Simulation summary

Q: What does PBEsol give for tetragonal Mo2NbIr (P42/mmc, tetragonal)?
A: The cell volume per atom is 15.6 Å³/atom.